Q: What does DFT-r2SCAN give for an O atom (neighbours Zn at 1.89 Å (which has 4 O), Zn at 1.95 Å (5 O), Zn at 2.05 Å (3 O), In at 2.11 Å (4 O); 2.52 Å from the defect) at an O vacancy holding one H (charge +1; as H on metal; the missing O was bonded to 2 In and 2 Zn; nearest metals Zn at 1.9 Å, In at 2.0 Å, Zn at 2.3 Å, In at 2.4 Å and Ga at 3.4 Å) in a-InGaZnO4 (cooling rate 3 K/ps) (remark: not checked against measurements; a learned potential made the glass; without the cell's charged background, about 0.2 eV higher per unit of positive charge; with the core hole its sign may differ)?
A: The initial-state O 1s binding-energy shift (relative to its element's mean in the defect-free film) is 0.22 eV and the initial-state O 1s binding-energy shift (relative to the same atom without the defect) is 0.55 eV.

Q: What does ωB97X-D3(BJ) give for gaseous Ti(CH3)(OOH)Cl2?
A: The dipole moment is 2.44 D.

Q: What does rev-vdW-DF2 give for the reaction HiPr-amd* → iPr-amd* + H* on Al/Cu-terminated θ-CuAl2(101) (HiPr-amd: N,N'-diisopropylacetamidine, iPr-amd: N,N'-diisopropylacetamidinate)?
A: The N-H distance in the transition state (breaking bond) is 1.42 Å, the magnitude of the transition state's imaginary frequency (rigid slab) is 917 cm-1, the net Bader charge on the adsorbate in the transition state is -0.74 e and the zero-point correction to the forward barrier is -0.23 eV.

Task: estimate the DLPNO-CCSD(T)/CBS//B3LYP-D4 plus ωB97M-V/SMD solvation result for F⁻-induced Si–Ge bond scission in the SiGe model cluster SiH2(GeH3)-GeH3 in water (1 additional explicit water molecule(s), etchant 1 mol/L, associative pathway) (remark: this method missed its lab check; with so few waters the separated reactants lie too high, so the etchant seems too reactive).
Answer: Gibbs energy of the product complex relative to the separated reactants (25 °C) -57.4 kJ/mol

Task: estimate the rev-vdW-DF2 result for the band of the antisymmetric Si-C stretch of CH3 bonded to Si (mixed with the rock of CH3 bonded to Si; the higher in wavenumber of 2 such; 2 modes per cell) at the reacting site after the step SiMe3(NMe2) → SiMe3* + NMe2* on bare (10-10) surface of GaN (cell area 1.0 nm²) (remark: the product may have lower forms).
Answer: mean length of the stretching bonds 1.879 Å

Q: What does harmonic transition-state theory on optB88-vdW//rev-vdW-DF2 give for the reaction H2O2* → OOH* + H* on Rh(111) precovered with 1.9 (EtCp) per nm² (1.57 nm² cell) (remark: the same calculation in rev-vdW-DF2 missed its lab check on clean surfaces' barriers; any barrier to entering the layer is left out; may be too fast, as any rise to the separated fragments isn't counted; a reactant or product has no intact minimum)?
A: The log10 of the reaction probability per collision from the gas (300 °C, if the layer doesn't block it) is -0.3.

Q: What does DFT-r2SCAN give for C on O's site next to Sr on Hf's site in HfZrO4 [Pc] (polar orthorhombic phase, Hf and Zr in alternate (001) planes, charge -1, at a 3-fold site of O, C1 symmetry, atom: the defect's C, with 1 O, 2 Hf, 1 Zr and 1 Sr as neighbours)?
A: The on-site force constant (stiffest axis, with all other atoms held) is 25.2 eV/Å², the on-site force constant (middle axis, with all other atoms held) is 21.6 eV/Å² and the on-site force constant (softest axis, with all other atoms held) is 7.04 eV/Å².

Task: estimate the r2SCAN+rVV10 result for tetragonal (P42/nmc) ZrO2 with Tm on 6.25% of the cation sites and compensating vacancies on 1.56% of the O sites (stress-free, one quasi-random Zr30Tm2O63 cell).
Answer: mean Bader charge of Tm 2.23 e, mean Bader charge of Zr 2.70 e and mean Bader charge of O -1.35 e

Task: estimate the ωB97M-V/SMD//B3LYP-D4 with 12 explicit outer waters result for the [Cu(C10H12N2O8)(OH)]³⁻ trianion in the aqueous phase (octahedral, doublet, ligand bound by 2 amine N and 3 carboxyl O; ligand, in any protonation state: ethylenediaminetetraacetate).
Answer: total intrinsic atomic orbital charge on the outer waters -0.92 e

Q: What does r2SCAN + T-matrix give for a cobalt-on-aluminum substitution in aluminum nitride (neutral defect with 4 unpaired electrons) (remark: not checked against measurements; leaves out scattering by the defect's spin or reorientation)?
A: The lowest resonant phonon-scattering frequency (sharp or broad, from the scattering phase shifts) is 4.8 THz.

Task: estimate the r2SCAN+rVV10 result for one B atom on free-standing pristine monolayer 1H-WSe2 (remark: barely checked against measurements; a lower site may be missing).
Answer: binding energy (at its deepest site, against the free atom, positive if bound) 3.22 eV

Task: estimate the transition-state theory with Eckart tunneling on PBE0-D3(BJ)//ωB97X-D3(BJ) (ωB97X-V for some structures) result for the gas-phase reaction MoOCl4 + Si(OCH3)(OSiH3)3 → Mo(OSi(OSiH3)3)(CH3O)Cl4 (second reactant: a molecular model of a methoxy group; surface modeled: silica) (remark: not checked against measurements).
Answer: log10 of the rate constant in cm³ molecule⁻¹ s⁻¹ (100 °C, high-pressure limit) -25.8, log10 of the rate constant in cm³ molecule⁻¹ s⁻¹ (200 °C, high-pressure limit) -24.0, log10 of the rate constant in cm³ molecule⁻¹ s⁻¹ (300 °C, high-pressure limit) -22.8 and log10 of the rate constant in cm³ molecule⁻¹ s⁻¹ (400 °C, high-pressure limit) -21.9

Q: What does HISS give for a nitrogen-on-oxygen substitution in theta-alumina [C2/m] (O site, CN = 4 (Al), d_avg = 1.93 Å, M = 1 μB (q = 0), 0 μB (q = -1), metastable at q = 0) (remark: this method missed its lab check)?
A: The transition level above valence band (0/-1) is 2.63 eV and the transition level below conduction band (0/-1) is 5.20 eV.

Task: estimate the DFT-HSE06 result for the aluminum–nitrogen complex (Al_La–N_O) in A-lanthanum oxide (lowest-energy configuration for each charge state) (remark: not checked against measurements).
Answer: relaxation volume (charge +2, Fermi level at the valence band top) 0.5 Å³ and relaxation volume (charge +2, Fermi level at the conduction band bottom) 2.2 Å³

Q: What does ωB97M-V/SMD//B3LYP-D4 give for the oxidative attack of H2SO5 on the Ge–Si bond of the GeH3–SiH3 cluster model of SiGe in water (one-step oxidation mechanism, with 3 additional explicit waters, etchant as a preformed complex at 1 M) (remark: this method missed its lab check; ωB97M-V's barriers for Ge and SiGe are far above those from measured etch rates)?
A: The Gibbs energy barrier at 25 °C (largest rise from the reactants or any minimum reached first) is 131.5 kJ/mol and the log10 of the Eyring rate per bond in s⁻¹ (25 °C, 1 mol/L of preassociated etchant) is -10.2.

Q: What does r2SCAN+rVV10 give for C2H6 adsorbed on fluorinated bixbyite Y2O3(111), with 3.1 bridging F per nm² (coverage 0.52 per nm², intact)?
A: The net Bader charge on the adsorbate is -0.02 e and the vacuum level shift on adsorption is -0.14 eV.

Q: What does rev-vdW-DF2 give for the reaction Ru(Me-amd)2(CO)2* → Ru(Me-amd)2(CO)* + CO* on Ru(0001) precovered with 5.0 H per nm² (1.59 nm² cell, Me-amd: N,N'-dimethylacetamidinate) (remark: the search may have missed a lower arrangement of the layer)?
A: The magnitude of the transition state's imaginary frequency (rigid slab) is 164 cm-1, the net Bader charge on the adsorbate in the transition state is -1.02 e and the zero-point correction to the forward barrier is -0.04 eV.

Q: What does DFT-r2SCAN give for chlorine substituting for oxygen in amorphous indium gallium zinc oxide (In:Ga:Zn = 5:1:6) (charge +1, as a chloride ion, with Cl bonded to Zn at 2.28 Å, In at 2.78 Å, Zn at 2.81 Å) (remark: a learned potential made the glass)?
A: The highest harmonic wavenumber of the defect's atoms, with the host held is 261 cm-1 and the Bader charge of that Cl is -0.68 e.

Q: What does one-shot HSE06 on r2SCAN+rVV10 orbitals and geometries give for a free-standing (001) film of 6 cation layers cut from α-PbO2-type (Pbcn) TiO2 (indexed on a 4.5 × 5.5 × 4.9 Å cell, 2×1 cell, with 5 H2O taken up on each face per 50 Å² cell) (remark: this method missed its lab check; some molecules are loosely bound and turn easily; sensitive to the arrangement of H; the k-mesh can miss a band edge)?
A: The ionisation energy (from the bulk band edge, mean of both faces) is 7.34 eV.

Task: estimate the r2SCAN+rVV10 result for the reaction Ga-O + HF → Ga-F + H-O of one molecule with one Ga-O bond in amorphous phase of Ga2O3 (single site chosen for a low-energy product: bond length 1.78 Å, Ga under attack with 4 O neighbors, departing O with 2 Ga neighbors and a bond angle of 140°) (remark: a learned potential made the glass; the molecule falls apart with no barrier; the attacked bond doesn't fully break).
Answer: theoretical gap of the cell at Γ (in the product) 2.53 eV

Task: estimate the PBEsol on r2SCAN geometries result for solute Re atoms in cubic platinum dialuminide [Fm-3m] (element-rich limits at μ_i = μ_i(pure element) or where a vacancy formation energy reaches zero, other compounds neglected) (remark: the same calculation in r2SCAN missed its lab check; this route is in doubt).
Answer: equilibrium activation energy of diffusion by Al vacancies, from its most stable site (Pt-rich) 2.87 eV and equilibrium activation energy of diffusion by Al vacancies, from its most stable site (Al-rich) 6.05 eV

Task: estimate the PBEsol ΔSCF on r2SCAN geometries result for the boron–hydrogen complex (B_Si–H_i) in hafnon (hafnium silicate) (charge 0, atom: O with 1 H at 0.97 Å, 2 Hf at 2.10 to 2.21 Å and 1 B at 2.26 Å, 1.0 Å from the defect) (remark: such values missed their lab check).
Answer: core-level O 1s binding-energy shift (relative to the perfect crystal) 0.31 eV

Task: estimate the optB86b-vdW on r2SCAN geometries result for Cr migration by the vacancy mechanism in RuTi [Pm-3m] (on Ti's site, paired with a vacancy of Ti) (remark: the same calculation in r2SCAN missed its lab check; an upper bound).
Answer: activation energy of diffusion at a fixed vacancy concentration 2.56 eV

Task: estimate the DFT (LDA) result for w-AlN with 6.25% Zr and 2.08% compensating vacancies on the cation sublattice (uniform switching path through layered-hexagonal, (0001) film, ε_biax = -3%, one quasirandom Al44Zr3N48 cell) (remark: the same calculation in r2SCAN+rVV10 missed its lab check; real films switch at far lower fields).
Answer: intrinsic coercive field from the path's steepest slope (forward) 42.0 MV/cm and intrinsic coercive field from the path's steepest slope (backward) 41.9 MV/cm